According to DFT-r2SCAN, arsenic on the germanium site in gold copper germanide Au3Cu2Ge in P4/mmm, no. 123 (1 out of 4) (remark: doubtful) has a near-Fermi-level density of states (DOS, window half-width ≈ 0.4 eV) of 0.325 states/eV per atom.
At the DFT-r2SCAN level, the (100) face of scandium cobalt carbide ScCoC2 in P4/nmm, no. 129 (5.0 Å slab) shows a surface energy γ of 2.48 J/m^2.
At the TM level, Tl2Pb2Se3 in P-1 shows a computed largest spacing between adjacent energy levels near the Fermi level of 0.393 eV and a computed gap between the highest occupied and lowest unoccupied levels of 0.393 eV.
At the DFT-PBEsol level, the (010) surface of Hf2NiGe2 in C2/m (5.9 Å film) shows a surface energy γ of 2.29 J/m^2.
According to DFT-r2SCAN, Mn2Pd12BiSb in I4/mmm has an average volume per atom of 15.8 Å³ per atom.
At the DFT-PBEsol level, SnSi6C4Ge3 in P1 shows a near-Fermi-level density of states (DOS, window half-width ≈ 0.4 eV) of 0.175 states/eV per atom.
At the DFT (LDA) level, ruthenium on the platinum site in L12 PtCu3 (1 out of 8) shows a near-Fermi-level density of states (DOS, window half-width ≈ 0.4 eV) of 0.593 states/eV per atom, a total spin moment ms of the cell of 0.002 Bohr magnetons, a largest on-site spin moment of 0.000 Bohr magnetons and a spin polarization ratio near the Fermi energy of -2.97 %.
According to PBEsol+DMFT, the (001) surface of MnAu2Ag6 in C2/m (12.1 Å film) has a computed bandgap of 0.00 eV.
At the DFT-r2SCAN level, a neutral palladium-on-lanthanum antisite in La-Ir-Pd-Ga compound La2IrPd3Ga4 in P-4m2, no. 115 (30-atom supercell, elemental reference states) shows a formation energy E_f of 2.99 eV.
According to DFT-PBEsol, a neutral Sb vacancy in AgIn3Sb2Te2 in P-4m2 (32-atom cell, from the pure elements) has a formation energy E_f of 2.13 eV.
At the DFT-HSE06 level, a neutral molybdenum-on-titanium antisite in Ti-Mo-Au compound Ti2MoAu in P4/mmm, no. 123 (32-atom supercell, elemental reference states) (remark: doubtful: it includes the strain energy of another functional's geometry) shows a formation energy E_f of 1.08 eV.
At the DFT-r2SCAN level, a CrAsTe(001) slab in P2_13, no. 198 (9.4 Å slab) shows a largest on-site spin moment of 3.305 Bohr magnetons.